Simulation summary

With r2SCAN, we obtain for LiRuF6 in R-3 an in-plane electron effective mass m*_ab of 22 m_0 and a c-axis electron effective mass of 14 m_0.